Simulation summary

Calculations on CH3 adsorbed on Ir(211) precovered with 1.6 acac per nm² (1.82 nm² cell, acac: acetylacetonate) with rev-vdW-DF2 (remark: the layer has a lower arrangement that the search missed; the search may have missed a lower arrangement of the layer) yield a net Bader charge of the adsorbate of -0.12 e, a ΔWF on adsorption of -0.05 eV and a highest adsorbate normal-mode frequency (harmonic approximation) of 3024 cm-1.
With rev-vdW-DF2, we obtain for SiH4 adsorbed on Rh(211) precovered with 1.7 hfac per nm² (1.78 nm² cell, hfac: hexafluoroacetylacetonate) (remark: an adsorbed state may be short-lived; only a state on top of the layer, and a chemisorbed one may have been missed; it may split as it lands; the layer has a lower arrangement that the search missed) a net Bader charge of the adsorbate of 0.03 e, a ΔWF on adsorption of 0.02 eV and a highest adsorbate normal-mode frequency (harmonic approximation) of 2192 cm-1.